Computed values

antipolar o-HfO₂ (Pbca), in-plane cell vectors of the polar phase's (011) plane scaled by -1% biaxial strain, own orientation of lowest energy by r²SCAN+rVV10 -> V per cation 32.59 Å^3, average in-plane normal stress, (σ1 + σ2)/2, tension positive -3.5 GPa